Computed values

According to PBEsol, ZrRuSi₂ (space group #31) has a formation energy of -0.75 eV per atom. At the PBEsol level, CaCdAl (space group #189) shows a formation energy of -0.24 eV per atom. At the MACE-MPA-0 (machine-learned potential) level, gamma-GeTe (space group Pnma) (remark: doubtful: it includes the strain energy of another functional's geometry) shows a formation energy of -0.10 eV per atom. Experiment gives GeTe (R3m) a formation enthalpy of -32.64 kJ/mol, or -0.16912 eV/atom (298 K). According to PBE+D3, Li₂PbIn (space group #123) has a formation energy of -0.34 eV per atom. According to PBE, ScNiP (space group #62) has a formation energy of -1.22 eV per atom. At the MACE-MPA-0 (machine-learned potential) level, Mg₂Pt₃Zn (space group #166) shows a formation energy of -0.67 eV per atom. According to r2SCAN, PtCuAl₃ (space group #107) (remark: doubtful: it includes the strain energy of another functional's geometry) has a formation energy of -0.44 eV per atom. At the r2SCAN level, a free-standing 2D crystal of ordered Zr₀.₇₅Ti₀.₂₅S₂ shows a formation energy of -1.71 eV per atom. At the MACE-MPA-0 (machine-learned potential) level, ordered Mg₀.₆₂₅Zn₀.₃₇₅O (space group #160) shows a formation energy of -2.26 eV per atom. At the PBEsol+D3(BJ) level, Au₂Ga₂SSe₃ (space group #156) (remark: doubtful: it includes the strain energy of another functional's geometry) shows a formation energy of -0.02 eV per atom. According to PBE+D3(BJ), WMo₂VSe₈ (space group #187) has a formation energy of -0.66 eV per atom. According to PBEsol, Ag₃PS₄ (space group #31) has a formation energy of -0.20 eV per atom. According to PBEsol, SnCo₃O₄ (space group #156) has a formation energy of -0.73 eV per atom. At the PBE level, Cr2CdBi (space group Fmmm) shows a formation energy of 0.46 eV per atom. According to r2SCAN, Sc₂InN₃ (space group #139) (remark: doubtful: it includes the strain energy of another functional's geometry) has a formation energy of -1.43 eV per atom. According to PBE, Li3NbS4 (space group P-43m) has a formation energy of -1.18 eV per atom. At the PBE level, Ag₆ZnSi (space group #25) shows a formation energy of 0.06 eV per atom. At the PBE level, TiGeSi₄N₈ (space group #6) (remark: doubtful: it includes the strain energy of another functional's geometry) shows a formation energy of -0.88 eV per atom. At the r2SCAN level, spinel CdCr2S4 (space group Fd-3m) (spins ferromagnetic) shows a formation energy of -1.04 eV per atom. According to PBE, ZnRuP₂ (space group #160) has a formation energy of -0.05 eV per atom. According to PBEsol, Nb₂TaPdSi₄ (space group #6) has a formation energy of -0.45 eV per atom. According to PET-OMAD-S (machine-learned potential), HgZnSb (space group #129) (remark: doubtful: it relaxed to a cell whose proportions differ from the given one's by over 8%) has a formation energy of 0.07 eV per atom. At the PBE level, Ga₆BSi₂ (space group #189) shows a formation energy of 0.33 eV per atom. According to AM05, ordered CoGe₀.₅Si₀.₅ (space group #123) has a formation energy of -0.38 eV per atom. According to PBE, YFeS3 (space group Pm-3m) has a formation energy of -0.77 eV per atom. According to PBE, PrCo₈As₅ (space group #59) has a formation energy of -0.35 eV per atom. At the PET-OMAD-S (machine-learned potential) level, Ti₂MoPtSi₄ (space group #6) shows a formation energy of -0.55 eV per atom. At the r2SCAN level, HfO₂ (space group #152) shows a formation energy of -3.51 eV per atom. As measured, HfO2 (phase not stated) has a formation enthalpy of -271 kcal/mol, or -3.92 eV/atom (298 K). According to PBE, LaIn₂Sn (space group #123) has a formation energy of -0.54 eV per atom. According to SevenNet-l3i5 (machine-learned potential), LaHfNO₂ (space group #51) has a formation energy of -2.75 eV per atom. According to PET-OMat-S (machine-learned potential), AlSc4N5 (space group R-3m) has a formation energy of -1.79 eV per atom. According to LDA, Hf₂Ti₂CN₃ (space group #160) has a formation energy of -2.08 eV per atom.